First-principles data

According to r2SCAN+rVV10 with HSE06 band edges, Sn on In's site in BaIn2Se4 (Fddd) (site 32h at 0.12 0.26 0.75, in the growth that favours it most) has a formation energy (E$_F$ = E$_g$/2) of 0.16 eV.